First-principles data

At the DFT (r2SCAN) level, trigonal Bi2YLi2Na (No. 164) shows a Na-site Vzz of -0.19 ×10²¹ V/m², an EFG asymmetry parameter η at the Na site of 0.00, a magnitude of the Na quadrupole coupling constant of 0.477 MHz, a position of the highest-frequency peak in the sodium NQR spectrum of 0.238 MHz, a Li-site Vzz of 0.048 ×10²¹ V/m² and an EFG asymmetry parameter η at the Li site of 0.00.
According to r2SCAN+rVV10 shifted to the HSE06 gap, C6H9N5Pd (P-1) has an index of refraction at 589 nm along a principal axis tilted 6° from a of 1.60, a refractive index n at 29° from [010] (λ = 589 nm) of 1.85 and a n at 589 nm along the indicatrix axis 15° from the crystallographic c axis of 1.96.
According to r2SCAN+rVV10, monoclinic Ti2SbSe6 (No. 12) has an elastic stiffness C44 of 23.0 GPa, an elastic stiffness C55 of 28.6 GPa, an elastic stiffness C66 of 21.8 GPa, an elastic stiffness C15 of 14.4 GPa, an elastic stiffness C25 of 12.0 GPa and an elastic stiffness C35 of 22.5 GPa.
According to DFT (r2SCAN), orthorhombic Pt3NiLa4 (No. 25) has a real part of the dielectric function at 633 nm of 1.3 and an imaginary part of the dielectric function at 633 nm of 15.
At the hybrid DFT (HSE06) level, monoclinic Cu3NaF7 (No. 15) shows a largest sphere-integrated Cu moment magnitude of 0.82 μ_B.
At the hybrid DFT (HSE06) level, Rb4PbU3S12 (Im-3m) shows a computed energy gap including spin-orbit interaction of 0.83 eV.
At the r2SCAN+rVV10 level, monoclinic SnY6Si2Te3 (No. 12) shows an elastic stiffness C46 of -9.2 GPa.
According to DFT (r2SCAN), monoclinic TaLaN3 (No. 8) has an electron effective mass at 9° from [10−1] of 0.66 m_0, an electron mass parallel to the b-axis of 1.0 m_0 and a conduction-band effective mass at 30° from the normal to the (001) plane of 1.3 m_0.